Calculated properties

crystal  space group  system  method  result
MgPb<sub>2</sub>ZnSe<sub>4</sub>  P-42m, No. 111  -  PET-OMat-S (machine-learned potential)  lowest zone-center optical phonon frequency (negative if imaginary) 34.07 cm⁻¹
LiNiP  P4/nmm, No. 129  -  r²SCAN  heat of formation -0.65 eV per atom
Ba<sub>3</sub>Ca<sub>3</sub>BiSb<sub>2</sub>H<sub>3</sub>  R32, No. 155  -  GGA-PBEsol  V/N 27.6 Å³/atom
RuAl2  I4/mmm  -1.5% uniaxial strain along [110]  r²SCAN  lowest zone-center optical phonon frequency (negative if imaginary) 259.6 cm⁻¹
CClF<sub>3</sub>  Cmc2<sub>1</sub>, No. 36  under an applied pressure of 2 GPa  DD-r2SCANH  theoretical bandgap 12.01 eV
La<sub>2</sub>NiZn  Fm-3m, No. 225  -  BLYP  DOS within ~0.2 eV of E<sub>F</sub> 0.931 states/eV per atom; average v<sub>F</sub> 3.850 10⁵ m/s
ScTi<sub>3</sub>N<sub>4</sub>  Cmmm, No. 65  -  OFR2  heat of formation -2.03 eV per atom
Nb<sub>2</sub>MoPt  Fm-3m, No. 225  -  r²SCAN  V/N 16.7 Å³/atom
MgHgSe<sub>2</sub>  I-42d, No. 122  -  MACE-MPA-0 (machine-learned potential)  V/N 29.0 Å³/atom
Pb<sub>2</sub>GeSe<sub>2</sub>Te  P3m1, No. 156  -  r²SCAN  lowest zone-center optical phonon frequency (negative if imaginary) 37.37 cm⁻¹
Mg<sub>6</sub>SO<sub>3</sub>Se<sub>2</sub>  P1, No. 1  +3% equibiaxial strain in (100), other strain components zero  GGA-PBEsol  lowest zone-center optical phonon frequency (negative if imaginary) 68.29 cm⁻¹; mean electronic dielectric constant ε<sub>∞</sub> 4.558; directionally averaged long-wavelength refractive index 2.135
Fr<sub>2</sub>MoAuI<sub>6</sub>  Fm-3m, No. 225  -  HSE06  net magnetic moment μ 0.30 μ_B/atom